Computed values

Formula; Symmetry; System; Theory; Result
monoclinic In3Ga4P6As; Cm, #8; In_i (q = 0), 28-atom cell; PBEsol; "calculated largest eigenvalue gap in the neighborhood of the Fermi level 0.671 eV; calculated HOMO-LUMO energy gap ΔEHL 0.000 eV"
monoclinic Sn3Ge2Se10; C2/m, #12; atomically thin sheet, 1 layer; rVV10; IP 5.95 eV
MgCdZnO3; C2/m; -; r2SCAN; "cell parameter a 13.78 Å; length of lattice vector b 3.088 Å; unit cell dimension c 6.254 Å"
tetragonal Tl2SeCl2Br4; I4/m, #87; -; HSE06; "calculated largest eigenvalue gap in the neighborhood of the Fermi level 2.433 eV; calculated HOMO-LUMO energy gap ΔEHL 2.433 eV"